| compound | space group | case | functional | remark | result |
|---|---|---|---|---|---|
| CaPbZr<sub>2</sub>O<sub>6</sub> | P4/mmm | - | MACE-MPA-0 (machine-learned potential) | without LO-TO splitting | highest optical phonon frequency at Γ 774 cm^-1 |
| CrOCl | - | two-dimensional structure | optB86b-vdW | - | largest local spin magnetic moment μ<sub>spin</sub> 2.865 μB |